Simulation summary

## In3GaN4 [#6], under biaxial strain of +2% in the (001) plane, other dimensions fixed
DFT (PBE) results
strain-induced change in total energy: 10.67 meV/atom
direction-averaged in-plane stress σip (positive for tension): 5.467 GPa

## Sn2GeTe3 [P-3m1], -1% biaxial strain in the (0001) plane
DFT (PBEsol) results
direction-averaged in-plane stress σip (positive for tension): -0.687 GPa